Computed values

At the DFT-r2SCAN level, Ga3AlO6 (R-3) shows a formation energy of -2.37 eV/atom. At the r2SCAN+rVV10 level, PbSn$_2$GeTe$_4$ (Cm) shows a formation energy of -0.26 eV/atom. According to r2SCAN+rVV10, Au$_2$SbAsTe$_2$ (Cc) has a formation energy of -0.08 eV/atom. In the lab, PbS (Fm-3m) shows a formation enthalpy of -98.32 kJ/mol (single crystal, 298.15 K). According to DFT-r2SCAN, B1 lead monosulfide has a formation energy of -0.67 eV/atom. At the optB86b-vdW level, Hf$_2$MoTe$_2$ (I4/mmm) shows a formation energy of -0.54 eV/atom. According to DFT-r2SCAN, Ti$_4$N$_3$ (Cmmm) has a formation energy of -1.76 eV/atom. At the DFT-r2SCAN level, Be$_5$H$_2$Se$_4$ (I$\bar{4}$) shows a formation energy of -0.61 eV/atom. According to DFT-PBEsol, Os$_4$Si$_3$ (Pnma) has a formation energy of -0.28 eV/atom.